Calculated properties

Calculations on B in place of Si at the interface of C54-TiSi2(311) on Si(111) (1.3×10¹⁴ per cm²) with HSE06 hybrid DFT (remark: another sort of site lies lower; a nearly equal site gives another shift; a lone dopant may differ; an idealized interface; the same calculation in r2SCAN failed its lab check) yield an n-type Schottky barrier height of 0.56 eV and a Schottky barrier height for holes of 0.59 eV. Calculations on Fm-3m Co2MnSi(111) on P-3m1 Ho2O2Se(0001) with r2SCAN+rVV10 with HSE06 band edges (remark: this method failed a lab check: a barrier's change between two metals on one substrate; 4f levels left out) yield an n-type SBH of 1.15 eV and a p-type SBH of 1.82 eV. Calculations on the α-FeSi₂/Si(111) interface, with segregated Se with r2SCAN with HSE06 band edges (remark: this method failed its lab check) yield an n-type SBH of 0.48 eV and a p-type SBH of 0.64 eV. Calculations on Be substituting for In at the TiN(001)/InP(001) interface (incorporated dose: 1.43x10^14 at/cm2) with HSE06 hybrid DFT (remark: the Fermi level reaches a band edge; an idealized interface; the same calculation in r2SCAN failed its lab check on Si and Ge) yield an n-type Schottky barrier height of 1.23 eV and a Schottky barrier height for holes of 0.12 eV. Calculations on 1L SnSe on a VTe₂ electrode with r2SCAN+rVV10 with HSE06 band edges (remark: this method failed a lab check: a barrier's change between two contacts, against spectra) yield an n-type SBH of 1.341 eV and a p-type SBH of 0.204 eV. With r2SCAN with hybrid band edges, we obtain for a-Al₀.₉Ga₀.₁O₁.₀₉N₀.₂₇ in contact with GaN (remark: a learned potential made the glass; this method failed a lab check: barrier for electrons) a conduction-band offset ΔEc (insulator minus the semiconductor) of 1.949 eV. Calculations on AgMg(110) on AlF3(11−20) (rhombohedral trifluoride structure) with r2SCAN+rVV10 with HSE06 band edges yield an n-type SBH of 2.30 eV. Calculations on CuScO₂(10-10) (P6₃/mmc) with a Tb(0001) (P6₃/mmc) overlayer with r2SCAN+rVV10 with HSE06 band edges (remark: this method failed a lab check: a barrier's change between two metals on one substrate; 4f levels left out) yield an n-type SBH of 1.60 eV and a p-type SBH of 2.05 eV. Calculations on Pm-3m TmTl(110) on Pbca HfO2(011) with r2SCAN+rVV10 with HSE06 band edges (remark: this method failed a lab check: a barrier's change between two metals on one substrate; 4f levels left out) yield an n-type SBH of 0.88 eV and a p-type SBH of 5.13 eV. With r2SCAN+rVV10 with HSE06 band edges, we obtain for 1L PdSe₂ on an Os(0001) electrode (remark: the sheet didn't stay whole; this method failed a lab check: a barrier's change between two contacts, against spectra) an n-type SBH of 1.065 eV and a p-type SBH of 1.18 eV. With r2SCAN with HSE06 band edges, we obtain for Ta5Si3 on Si(001), with segregated Zn (remark: this method failed its lab check) an n-type SBH of 0.49 eV and a p-type SBH of 0.63 eV. With r2SCAN with HSE06 band edges, we obtain for the Tl/N-terminated diamond(111) interface (remark: this method failed its lab check) an n-type SBH of 0.48 eV and a p-type SBH of 4.82 eV. Calculations on In₂O₃(110) (Ia-3) with a SrHg(110) (Pm-3m) overlayer with r2SCAN+rVV10 with HSE06 band edges (remark: this method failed a lab check: a barrier's change between two metals on one substrate) yield an n-type SBH of -0.38 eV and a p-type SBH of 2.98 eV. Calculations on NiSi₂(111)/Si(111) interface (type A) with Pt substituted for Ni (incorporated dose: 1.95x10^14 at/cm2) with HSE06 hybrid DFT (remark: an idealized interface; the same calculation in r2SCAN failed its lab check) yield an n-type Schottky barrier height of 0.71 eV and a Schottky barrier height for holes of 0.44 eV. Calculations on monolayer WSSe (S side down) on Al(111) with r2SCAN+rVV10 with HSE06 band edges (remark: this method failed a lab check: a barrier's change between two contacts, against spectra) yield an n-type SBH of 0.422 eV and a p-type SBH of 1.508 eV. With r2SCAN+rVV10 with HSE06 band edges, we obtain for an Au(111)/Ti-terminated PbTiO₃(100) (tetragonal perovskite structure) stack an n-type SBH of 1.53 eV. Calculations on Fm-3m NiSi2(111) on Pnma SrGd2O4(101) with r2SCAN+rVV10 with HSE06 band edges (remark: this method failed a lab check: a barrier's change between two metals on one substrate; 4f levels left out) yield an n-type SBH of 1.13 eV and a p-type SBH of 3.95 eV. With r2SCAN with HSE06 band edges, we obtain for the TaSi₂/Si(110) interface, with segregated Pt (remark: this method failed its lab check) an n-type SBH of 0.64 eV and a p-type SBH of 0.48 eV. With r2SCAN with HSE06 band edges, we obtain for the TaIr/AlN(000-1) interface (remark: this method failed its lab check) an n-type SBH of 2.81 eV and a p-type SBH of 2.80 eV. Calculations on Pm-3m MgAg(110) on P63/mmc Na3P(10-11) with r2SCAN+rVV10 with HSE06 band edges (remark: this method failed a lab check: a barrier's change between two metals on one substrate) yield an n-type SBH of -0.06 eV and a p-type SBH of 1.22 eV. Calculations on the AuCu/Ge(111) interface with r2SCAN with HSE06 band edges (remark: this method failed its lab check) yield an n-type SBH of 0.72 eV and a p-type SBH of -0.07 eV. With r2SCAN with hybrid band edges, we obtain for a-Sn₀.₇La₀.₃O₁.₈₅ in contact with 4H-SiC (remark: a learned potential made the glass; this method failed a lab check: barrier for electrons) a conduction-band offset ΔEc (insulator minus the semiconductor) of -1.397 eV. With r2SCAN with HSE06 band edges, we obtain for the Hf₃Rh₅/AlN(000-1) interface (remark: this method failed its lab check) an n-type SBH of 2.37 eV and a p-type SBH of 3.24 eV. Calculations on I4/mmm ZrAl3(101) on C2/c VS4(11-1) with r2SCAN+rVV10 with HSE06 band edges (remark: this method failed a lab check: a barrier's change between two metals on one substrate) yield an n-type SBH of 0.82 eV and a p-type SBH of 0.74 eV. Calculations on an Os(0001)/Al₂O₃(01−12) (corundum structure) stack with r2SCAN+rVV10 with HSE06 band edges yield an n-type SBH of 4.33 eV. Calculations on V on O-terminated diamond(111) with r2SCAN with HSE06 band edges (remark: this method failed its lab check) yield an n-type SBH of 2.53 eV and a p-type SBH of 2.76 eV. Calculations on the Nb₃Au₂/InGaAs₂(001) interface with r2SCAN with HSE06 band edges (remark: this method failed its lab check) yield an n-type SBH of -0.07 eV and a p-type SBH of 0.59 eV. Calculations on a CuZn(110)/Al₂O₃(0001) (corundum structure) stack with r2SCAN+rVV10 with HSE06 band edges yield an n-type SBH of 5.06 eV. Calculations on LaAlO₃(11-20) (R-3c) with a Nb₃Sn(110) (Pm-3n) overlayer with r2SCAN+rVV10 with HSE06 band edges (remark: this method failed a lab check: a barrier's change between two metals on one substrate) yield an n-type SBH of 1.02 eV and a p-type SBH of 4.23 eV. With r2SCAN with HSE06 band edges, we obtain for the Nb₃Ge/ZnS(110) interface (remark: this method failed its lab check) an n-type SBH of 1.41 eV and a p-type SBH of 1.95 eV. Calculations on the Sc₅Pb₃/ZnO(0001) interface with r2SCAN with HSE06 band edges (remark: this method failed its lab check) yield an n-type SBH of -0.91 eV and a p-type SBH of 3.41 eV. With r2SCAN with HSE06 band edges, we obtain for the NiGe/InAlAs₂(001) interface (remark: this method failed a lab check: a barrier's change between two contacts on one III–V crystal; this method failed a lab check: a barrier's change between two nitrides or other such compounds on Si or Ge) an n-type SBH of 0.60 eV and a p-type SBH of 0.76 eV.